DFT results

Task: estimate the r²SCAN+rVV10 result for wurtzite Al<sub>0.67</sub>Sc<sub>0.33</sub>N with 8.33% Hf on the cation sublattice and 8.33% C on the anion sublattice (fully relaxed, single Al<sub>28</sub>Sc<sub>16</sub>Hf<sub>4</sub>C<sub>4</sub>N<sub>44</sub> SQS) (remark: this method missed its lab check).
Answer: optical permittivity perpendicular to c 5.50 and optical permittivity along c 5.96

Task: estimate the HSE06 result for wurtzite GaN with Mg on 37.5% of the cation sites and Mo on 12.5% of the cation sites (stress-free, one quasi-random Ga24Mg18Mo6N48 cell) (remark: the same calculation in r2SCAN+rVV10 missed its lab check).
Answer: optical permittivity perpendicular to c 5.66 and optical permittivity along c 6.02

Q: What does PBEsol give for Sn-substituted wurtzite ZnO (cation-site fraction 2.08%) with compensating cation vacancies (cation-site fraction 2.08%) (fully relaxed, single Zn<sub>46</sub>SnO<sub>48</sub> SQS) (remark: the same calculation in r2SCAN+rVV10 missed its lab check; the gap is narrow, which makes responses unsure)?
A: The optical permittivity perpendicular to c is 5.47 and the optical permittivity along c is 5.38.